Computed values

- In3GaP4 (Cm): PBE average distance from the P site to its 4 nearest neighbors 2.533 Å
- monoclinic AlGa5P6 (Cm): PBE average distance from the P site to its 4 nearest neighbors 2.384 Å
- monoclinic AlIn7P6Sb2 (Pm): r2SCAN average distance from the P site to its 4 nearest neighbors 2.565 Å
- β-zinc diphosphate: PBE average distance from the P site to its 4 nearest neighbors 1.560 Å
- monoclinic AlGa2P3 (Cm): PBEsol average distance from the P site to its 4 nearest neighbors 2.360 Å
- monoclinic ordered In0.5Ga0.5P (Cm): PBEsol average distance from the P site to its 4 nearest neighbors 2.451 Å
- monoclinic LiPSe2 (Cm): LDA average distance from the P site to its 4 nearest neighbors 2.471 Å
- monoclinic Al2InAsP2 (Cm): PBEsol average distance from the P site to its 4 nearest neighbors 2.436 Å